Calculated properties

* CaHOF [Pmn21], (100) surface, 8.8 Å film: DFT-PBEsol surface energy 0.8 J/m²
* WPd₄ [I4/m, tetragonal], (001)-oriented surface, 5.7 Å film: DFT (r2SCAN) surface energy 2.3 J/m²
* BiTeS₂O [P4/nmm, tetragonal], (100)-oriented surface, 11.8 Å film: DFT (LDA) (remark: doubtful: it includes the strain energy of another functional's geometry) surface energy 0.8 J/m²
* Mg₃Gd [Fm3̄m, cubic], (110)-oriented surface, 5.1 Å film: MACE-MPA-0 (machine-learned potential) (remark: not the ground state) surface energy 0.7 J/m²
* TiW₂Mn [F4̄3m, cubic], (110)-oriented surface, 4.3 Å film: MACE-MPA-0 (machine-learned potential) surface energy 2.5 J/m²
* AgGeSiP3 [Cm], (010) surface, 3.8 Å film: hybrid DFT (HSE06) (remark: doubtful: it includes the strain energy of another functional's geometry) surface energy 0.6 J/m²
* stannite Ag₂CdGeSe₄, (100)-oriented surface, 5.9 Å film: DFT-PBEsol surface energy 0.5 J/m²
* Ba₅RhAu₂ [Pbam, orthorhombic], (010)-oriented surface, 13.4 Å film: PET-OMAD-S (machine-learned potential) (remark: doubtful: the cells may differ in a second way, such as a distortion that only some of them made, so their differences needn't come from the stated change) surface energy 0.1 J/m²
* Ni₂TlSe₂ [I4/mmm, tetragonal], (101)-oriented surface, 11.0 Å film: PET-OMAD-S (machine-learned potential) surface energy 0.4 J/m²
* K₂MnI₅ [I4mm, tetragonal], (100)-oriented surface, 12.5 Å film: r2SCAN+rVV10 surface energy 0.2 J/m²
* Gd2Si2O7 [P21/c], (010) surface, 16.5 Å film: rigid-ion Morse (force field) surface energy 1.1 J/m²
* Hf₂TaC₂N [P3m1, trigonal], (112̄0)-oriented surface, 6.4 Å film: DFT (r2SCAN) surface energy 3.4 J/m²
* AgAl8 [I4/mmm], (110) surface, 12.1 Å film: r2SCAN+SOC surface energy 1.1 J/m²
* CuCdAlTe₃ [Cm, monoclinic], (010)-oriented surface, 4.3 Å film: DFT (r2SCAN) surface energy 0.3 J/m²
* PtPd₂Cu [Cmcm, orthorhombic], (001)-oriented surface, 9.6 Å film: PET-OMAD-S (machine-learned potential) surface energy 1.8 J/m²
* Bi [P6₃/mmc, hexagonal], (0001)-oriented surface, 10.4 Å film: PET-OMat-S (machine-learned potential) surface energy 0.4 J/m² [observed: Bi (phase not stated): mean surface energy 0.521 J/m² (512 K, in vacuum or argon)]